First-principles data

| formula | space group | system | method | result |
|---|---|---|---|---|
| tetragonal KMgSb | No. 129 | free carriers (electrons) | HSE06+SOC | Seebeck coefficient at 900 K (doping 1e+18 per cm³) -563 μV/K; Seebeck coefficient at 900 K (doping 1e+19 per cm³) -368 μV/K; Seebeck coefficient at 900 K (doping 1e+20 per cm³) -202 μV/K; Seebeck coefficient at 900 K (doping 1e+21 per cm³) -118 μV/K |
| LuAgSi | P-62m | - | HSE06+SOC | undoped conductivity over relaxation time (300 K) 45 ×10¹⁸ per Ω m s; undoped conductivity over relaxation time (600 K) 48 ×10¹⁸ per Ω m s; undoped conductivity over relaxation time (900 K) 52 ×10¹⁸ per Ω m s |